Simulation summary

Q: What does DFT (r2SCAN) give for Ba2Ca6Rh (Fm-3m)?
A: The 5d-projected local density of states at the Fermi level per eV per barium atom is 1.66, the 3d-projected local density of states at the Fermi level per eV per calcium atom is 0.60 and the 4d-projected local density of states at the Fermi level per eV per rhodium atom is 0.090.

Task: estimate the DFT (r2SCAN) result for ScPd₇Ge₂ (No. 139).
Answer: 3d-projected local density of states at the Fermi level per eV per scandium atom 0.31, 4d-projected local density of states at the Fermi level per eV per palladium atom 0.15, 4s-projected local density of states at the Fermi level per eV per germanium atom 0.077 and 4p-projected local density of states at the Fermi level per eV per germanium atom 0.37